First-principles data

Crystal; Symmetry; Case; Theory; Remark; Adsorption energy per Cl atom (against ½ Cl2, negative if bound, without zero-point energy) [eV]
niobium monophosphide (NbP); I41md, No. 109; unsupported (112) film with a thickness of 0.66 nm, made, 6-atomic-layer slab, asymmetric termination, ordered Cl adsorption on the Nb-terminated top side at a coverage of 3.4 × 10¹⁴ atoms/cm²; RPBE on rescaled r2SCAN geometries; not checked against measurements; -2.87